{"compound": "bare Si(100)-p(2×2) surface with asymmetric dimers", "system": "one impact of a neutral 25 eV H atom, perpendicular incidence, nominal impact point 0.1 Å from the topmost Si, incidence axis 0.10 Å from Si in the top layer and 1.82 Å from Si 1.4 Å below that layer, Ts = 0 K", "method": "PBEsol on r2SCAN geometries", "remark": "not checked against measurements; the pseudopotentials make the closest collision's repulsion too low; one trajectory, not a mean; too near zero to tell its sign", "E(relaxed slab) + E(departed species at rest) − E(initial slab) − E(free projectile) [eV]": -0.12}
{"compound": "bare monoclinic HfO2(-111)", "system": "one impact of a neutral 50 eV Ar atom, incident along the normal, on a line that passes 0.80 Å from O 1.2 Å below the top and 1.59 Å from Hf 1.2 Å below the top, slab at 0 K", "method": "r2SCAN+rVV10 on r2SCAN geometries", "remark": "not checked against measurements; one trajectory, not a mean", "lasting energy change (of the relaxed slab holding the Ar and whatever left it, at rest, over the untouched slab and the free projectile) [eV]": 4.92}